Calculated properties

crystal & space group & method & remark & result \\
\hline
Pt3Ta on a-Al2O3 & - & r²SCAN & a learned potential made the glass & workfunction of the detached gate metal 4.79 eV; unrelaxed W_sep 1.62 J m-2 \\
BN & F-43m & r2SCAN+rVV10 & - & total magnetic moment per atom 0.00 μB per atom \\
Sn2HgHf9 & No. 194 & r²SCAN & - & calculated density 13.23 g cm⁻³; ΔE vs. competing phases 44 meV per atom; cohesive energy of the solid 5.54 eV atom⁻¹; DOS at the Fermi level 0.36 per eV per atom \\
Pm-3m LuMg(111) on P63/mmc BaAgP(0001) & - & r2SCAN+rVV10 & this method failed a lab check: work of separation & separation work 1.67 J m-2 \\
Rh(111)/monolayer BiOI & - & r2SCAN+rVV10 with HSE06 band edges & this method failed a lab check: a barrier's change between two contacts, against spectra & Schottky barrier height for electrons -0.359 eV; Schottky barrier height for holes 2.41 eV \\
Hf4In3O12 & No. 146 & r²SCAN & - & average volume per atom 12.3 Å^3/atom \\
tetragonal V3B2(100)/hexagonal ZnO(10-10) junction & - & r2SCAN+rVV10 & - & shortest nearest-neighbour distance across the interface 1.87 Å; interface dipole potential -0.200 eV \\
cubic BaMoO3(100)/hexagonal ZrB2(0001) junction, lattice match 3 & - & r2SCAN+rVV10 & - & separation work 3.63 J m-2; shortest nearest-neighbour distance across the interface 2.23 Å; Φ(film) − Φ(substrate) -1.54 eV \\